* V3TaB4 (Cm, No. 8), Imm2-ordered: r2SCAN volume 9.6 Å³/atom
* IrBa2S6 (Fm-3m, No. 225): LDA calculated bandgap 0.00 eV